PET-MAD-S 1.6 (machine-learned potential) gives As1 Cu1 Li2 S4 (space group Pc) (remark: without LO-TO splitting) an ω_max(Γ) of 406 cm⁻¹.
PET-OMat-S (machine-learned potential) gives Co5 Cu1 Ni1 (space group I4mm) (remark: without LO-TO splitting) an ω_max(Γ) of 266 cm⁻¹.
SevenNet-0 (machine-learned potential) predicts that CuZn7 (space group Fm-3m) (remark: without LO-TO splitting) has an ω_max(Γ) of 186 cm⁻¹.
DFT (PBEsol) gives NpP (space group Pm-3m) (remark: without LO-TO splitting) an ω_max(Γ) of 218 cm⁻¹.
MACE-MPA-0 (machine-learned potential) gives W3TaSi8 (space group Cmmm) (remark: without LO-TO splitting) an ω_max(Γ) of 406 cm⁻¹.
MACE-MPA-0 (machine-learned potential) gives HgMn6Te7 (space group I-4m2) (remark: without LO-TO splitting) an ω_max(Γ) of 174 cm⁻¹.
DFT (PBEsol) gives NaBaZnBi (space group F-43m) (remark: without LO-TO splitting) an ω_max(Γ) of 125 cm⁻¹.
MACE-MPA-0 (machine-learned potential) predicts that Cu7 W1 (space group Fm3̄m) (remark: without LO-TO splitting) has an ω_max(Γ) of 222 cm⁻¹.
DFT (PBEsol) gives Cr5 Ru3 (space group Cmmm) (remark: without LO-TO splitting) an ω_max(Γ) of 320 cm⁻¹.
PET-MAD-S 1.6+D3(BJ) (machine-learned potential) predicts that As3 Cd2 Cs1 Mg2 (space group P4mm) (remark: without LO-TO splitting) has an ω_max(Γ) of 303 cm⁻¹.
MACE-MPA-0 (machine-learned potential) predicts that Cd8SeTe7 (space group R3m) (remark: without LO-TO splitting) has an ω_max(Γ) of 171 cm⁻¹.
rVV10 gives C₃H₆NSb (space group C2/c) (at a pressure of 3 GPa) (remark: without LO-TO splitting) an ω_max(Γ) of 3120 cm⁻¹.
DFT (PBEsol) predicts that Mg6 S5 Se1 (space group C2/m) (remark: without LO-TO splitting) has an ω_max(Γ) of 359 cm⁻¹.
PET-OMat-S (machine-learned potential) predicts that Ca1 Pb1 Sn4 (space group Immm) (remark: without LO-TO splitting) has an ω_max(Γ) of 169 cm⁻¹.
DFT (PBEsol) gives La1 Lu1 O3 (space group P3m1) (uniaxially strained by -1.5% along [112̄0]) (remark: without LO-TO splitting) an ω_max(Γ) of 517 cm⁻¹.
SevenNet-0 (machine-learned potential) gives Hf7 O16 Pb2 (space group R3̄) (remark: without LO-TO splitting) an ω_max(Γ) of 751 cm⁻¹.
DFT (PBEsol) predicts that C4 Nb2 Ti1 W1 (space group P3m1) (remark: without LO-TO splitting) has an ω_max(Γ) of 701 cm⁻¹.
rVV10 predicts that Hf4 Nb1 S8 Te2 (space group P3m1) (remark: without LO-TO splitting) has an ω_max(Γ) of 320 cm⁻¹.
DFT (PBEsol) predicts that Al1 In1 S2 Te2 Zn1 (space group C2) (remark: without LO-TO splitting) has an ω_max(Γ) of 429 cm⁻¹.
MACE-MPA-0 (machine-learned potential) gives Ge1 O3 Zr1 (space group R3m) (remark: without LO-TO splitting) an ω_max(Γ) of 580 cm⁻¹.
PET-OMat-S (machine-learned potential) predicts that As2 Ti1 W1 (space group Pmc2₁) (remark: without LO-TO splitting) has an ω_max(Γ) of 323 cm⁻¹.
DFT (PBEsol) predicts that Hf1 In2 Mg1 O6 (space group R3̄) (remark: without LO-TO splitting) has an ω_max(Γ) of 689 cm⁻¹.
DFT (PBEsol) gives Cd3In (space group Pm-3m) (+2.4% biaxial strain in the (001) plane) (remark: without LO-TO splitting) an ω_max(Γ) of 117 cm⁻¹.
PET-MAD-S 1.6 (machine-learned potential) gives Hg1 Pb2 S2 Te1 (space group Cm) (remark: without LO-TO splitting) an ω_max(Γ) of 268 cm⁻¹.